ωB97X-D3(BJ) run on formation of RuH(CH₃)(CO)₃ from Ru(CO)₃ and CH₄ by gas-phase oxidative addition finished: r(C···H) in the product (cleaved bond) = 2.77 angstrom, product Mayer bond order for the broken carbon–hydrogen bond = 0.00, r(Ru–C) for the bond formed in the product = 2.13 angstrom, BO_Mayer(Ru–C) of the new bond in the product = 0.80, r(Ru–H) for the bond formed in the product = 1.54 angstrom, BO_Mayer(Ru–H) of the new bond in the product = 0.90
ωB97M-V//ωB97X-D3(BJ) run on SiH(CH₃)₃ + CH₃OH → SiH(CH₃)₂(OCH₃) + CH₄ (gas-phase protonolysis) finished: Eckart tunnelling factor κ at 100 °C for the highest TS = 2.2, Eckart tunnelling factor κ at 200 °C for the highest TS = 1.6, Eckart tunnelling factor κ at 300 °C for the highest TS = 1.4, Eckart tunnelling factor κ at 400 °C for the highest TS = 1.2
r2SCAN on HSE06 geometries run on β-Ga₂O₃ [C2/m], F_O-V_Ga complex, charge 0, spin 1, on the Ga site with 4 O at a mean 1.84 Å and the O site with 3 Ga at a mean 1.91 Å, about C1 symmetry, nucleus: O with 3 Ga at 1.86 to 2.01 Å, 4.91 Å from the atom with the most spin (remark: in a test radical the isotropic part was over 25% off the all-electron value) finished: ¹⁷O A_iso = -38.2 MHz, ¹⁷O anisotropic hfi parameter (A∥ − a)/2 = -38.2 MHz
r2SCAN run on AsGa, diffusion of the Sn_Ga-V_Ga complex, path: the lowest for long-range travel, charge -2 (remark: a rival form or path lies close; this method missed its lab check) finished: migration volume (positive if pressure raises the barrier) = 2.2 Å^3, minimum ∂Em/∂ε_biax over orientations, (001) plane, tensile strain positive = -63 meV/%, rate of change of the diffusion barrier with equibiaxial tensile strain in the (001) plane, highest value over orientations = 76 meV/%, (∂Em/∂ε)_min over orientations, uniaxial stress along [110], tension positive = -33 meV/%, upper limit over orientations of the slope of hopping barrier versus tensile strain, uniaxial loading along [110] = 53 meV/%
r2SCAN+rVV10 run on α-quartz SiO2(0001) with 9.7 geminal silanols per nm², surface O atom (bonded to H and Si; accepting an H bond from O, donating an H bond to O; 0.3 Å below the surface's top heavy atom; one of 14 alike) finished: interatomic distance between bonded O and H atoms = 0.98 angstrom, interatomic distance between bonded O and Si atoms = 1.62 angstrom, H-to-acceptor distance in the hydrogen bond received from oxygen = 2.03 angstrom, length of the hydrogen bond donated to oxygen, measured between H and the acceptor = 1.80 angstrom
r2SCAN+rVV10//rev-vdW-DF2 run on SiBr₂I₂/TiSi(210) adsorption system (Si-terminated surface, crystal axes chosen so that b < c < a) (remark: the same calculation in rev-vdW-DF2 missed its lab check; an adsorbate has partly split; some starts fell apart, so it may be short-lived) finished: adsorption energy E_ads (negative = bound) = -2.05 eV, E_f (vs. HBr(g), SiH₄(g), HI(g), H₂(g)) = -4.98 eV
rev-vdW-DF2 run on WCl5 adsorbed on bare RuAl(110), coverage 1.00 per nm², reacted: split into WCl3 (on Al and Ru) and 2 × Cl (on Al and Ru), 2 W-Cl bonds opened (remark: the same calculation in r2SCAN+rVV10 missed its lab check; other products may be lower) finished: reactive adsorption energy from the gas (negative if exothermic) = -4.86 eV
ωB97M-V//ωB97X-D3(BJ) run on process WOCl₂(g) + e⁻ → WOCl(g) + Cl⁺(g) + 2e⁻ (remark: not checked against measurements; a ground state's spin is unsure) finished: thermodynamic threshold (T = 0 K) = 17.67 eV
r2SCAN+rVV10 run on monoclinic (P21/c) HfO2 with Ti on 6.25% of the cation sites, clamped to the polar phase's (001) plane at -3% biaxial strain, in its own lowest orientation, one quasi-random Hf30Ti2O64 cell finished: monoclinic angle β = 97.7 deg, volume per cation = 32.63 Å^3, mean of the two in-plane normal stresses (positive in tension) = -14.7 GPa
r2SCAN+rVV10 run on free-standing SnO₂(001) thin film (rutile, P42/mnm, 10 cation layers), uncovered surfaces (remark: not checked against measurements) finished: average bond length d_avg of surface O coordinated to 2 metal atoms = 2.04 angstrom, average Bader charge of 2-fold coordinated surface O = -1.17 e
HSE06 run on Si, Oᵢ-Oᵢ complex, minimum-energy configuration at every charge state finished: lowest eigenvalue of the elastic dipole tensor in charge state 0 (positive for lattice expansion) = 4.8 eV, P2 (q = 0), elastic dipole tensor eigenvalue with P1 ≤ P2 ≤ P3 (positive for expansion) = 12.1 eV, maximum eigenvalue of the elastic dipole tensor Pij for q = 0 (positive = expansive) = 19.7 eV
PBEsol on rescaled r2SCAN geometries run on AlNi [Pm-3m], (211) cleavage, for a stepped cleave in a cell measuring 4.95 by 8.09 Å (remark: not checked against measurements) finished: Griffith work of fracture after relaxation (both fracture surfaces together, lowest-energy structure identified by r2SCAN) = 4.22 J/m²
rev-vdW-DF2 run on parallel bilayer of PtSe2 on GaSe in AbbA AbC stacking, stacking order: bottom → top, anions: uppercase, in-plane lattices: strained to match (remark: not checked against measurements; sensitive to the choice of valence shells) finished: relative energy (AbbA BcA stacking taken as zero) = 83.01 meV per unit cell, spacing of the atomic planes bounding the van der Waals gap = 3.789 angstrom
PBE0-D3(BJ)//ωB97X-D3(BJ) run on gaseous IrCp, name: (cyclopentadienyl)iridium (remark: the singlet is spin-contaminated, so the true gap is probably about twice this) finished: electronic energy of the singlet state with respect to the triplet state = 0.31 eV
PBEsol run on m-phase ZrO₂ (P21/c) containing calcium at 3.12% and tantalum at 6.25% of all cations, stress-free, Zr₂₉Ta₂CaO₆₄ SQS supercell, one configuration finished: mean static dielectric constant at fixed strain = 21.0, lowest principal static dielectric constant at constant strain = 17.0, intermediate principal static dielectric constant at constant strain = 22.0, highest principal static k value at fixed strain = 24.1
r2SCAN run on amorphous In-Ga oxide (In:Ga = 3:1), In atom (bonded to 6 O; 2.57 Å from the defect) at an O vacancy holding two H (charge +2; as one H on metal and a hydroxyl; the missing O was bonded to 3 In; nearest metals In at 1.8 Å, In at 2.2 Å, In at 2.3 Å, In at 3.7 Å and In at 3.7 Å) (remark: not checked against measurements; a learned potential made the glass; without the cell's charged background, about 0.2 eV higher per unit of positive charge; with the core hole its sign may differ) finished: initial-state contribution to the In 1s binding energy shift from the average over In atoms in the defect-free film = 0.19 eV, initial-state ΔBE(In 1s) vs. the same atom without the defect = 0.49 eV
rev-vdW-DF2 run on an adlayer of atomic Ti on N/Ti-terminated TiN(100), 1.07 nm² cell (remark: not checked against measurements; the program warned about an electronic state) finished: average formation energy per adsorbate at a coverage of 14.9 nm⁻², relative to bulk Ti = 0.19 eV
PBEsol run on CaCu5-type Cu₅Sr (remark: not checked against measurements) finished: resistivity–mean free path product for transport along a, constant-λ approximation = 12.7 ×10⁻¹⁶ Ω m², ρλ along the c axis at constant λ = 7.24 ×10⁻¹⁶ Ω m², direction-averaged ρ₀λ product (constant mean free path approximation) = 10.2 ×10⁻¹⁶ Ω m²
r2SCAN run on amorphous Ga-Zn oxide (Ga:Zn = 5:1), O atom (bonded to 3 Ga; to 4 Ga without the defect; 2.34 Å from the defect) at an O vacancy holding one H (charge +1; as H on metal; the missing O was bonded to 2 Ga and 2 Zn; nearest metals Ga at 1.9 Å, Zn at 2.0 Å, Zn at 2.3 Å, Ga at 2.4 Å and Ga at 3.2 Å) (remark: not checked against measurements; a learned potential made the glass; without the cell's charged background, about 0.2 eV higher per unit of positive charge; with the core hole its sign may differ) finished: initial-state contribution to the O 1s binding energy shift from the average over O atoms in the defect-free film = 0.25 eV, initial-state ΔBE(O 1s) vs. the same atom without the defect = 0.43 eV
r2SCAN with a full core hole run on amorphous In-Zn-O with In:Zn = 1:3, O atom (neighbours Zn at 1.96 Å (which has 4 O), Zn at 1.97 Å (4 O), Zn at 2.04 Å (4 O), In at 2.10 Å (6 O)), quenched sample no. 3, free of defects, convolved with a 1 eV broadening function, energies calibrated on the observed peak of ZnO (remark: not checked against measurements; a learned potential made the glass) finished: O K-edge absorption cross section at the 1st of 3 peaks = 0.88 Mb, σ_abs at O K-edge peak 2 of 3 = 0.85 Mb, O K-edge absorption cross section at the 3rd of 3 peaks = 0.32 Mb
ωB97M(2) with measured sublimation enthalpies run on reaction RuOF4(g) + 1/3 (CH3)3CNH2(g) → Ru(s) + 2/3 CF2O(g) + 1/3 HCN(g) + 1/3 CO(g) + 1/3 H2(g) + 8/3 HF(g) (remark: the same calculation in ωB97M-V missed its lab check) finished: ΔH(298 K) of reaction = -3.10 eV
LAK on r2SCAN geometries run on amorphous InGaZnO₄ cooled from the melt at 3 K/ps, Ga atom (bonded to 5 O at 1.83 to 2.06 Å), quenched sample no. 4, free of defects (remark: such values missed their lab check; a learned potential made the glass) finished: ⁷¹Ga C_Q = 21.2 MHz
r2SCAN run on o-HfO₂ [Pca2₁], V_Hf-Hᵢ complex, minimum-energy configuration at every charge state (remark: not checked against measurements) finished: algebraically smallest eigenvalue of Pij, the elastic dipole tensor, in the -1 charge state with EF at the valence-band edge (positive if the crystal expands) = -2.1 eV, second-largest principal value of the elastic dipole tensor Pij at q = -1 with the Fermi level at the valence band edge (positive sign for expansion) = 7.4 eV, most positive principal value of the elastic dipole tensor for charge state -1, Fermi level pinned at the VBM (positive for an expansive defect) = 14.6 eV
r2SCAN+rVV10 run on α-In₂Se₃-type Ga₂Se₃ monolayer, at +1% biaxial strain, uniform polarization reversal at fixed lattice, starting with the fourfold metal below and sixfold above, s is the path length over all atoms (remark: not checked against measurements) finished: height of the middle anion above the metals' mean at s = 1.99 Å = 0.06 Å, height of the middle anion above the metals' mean at s = 2.33 Å = 0.00 Å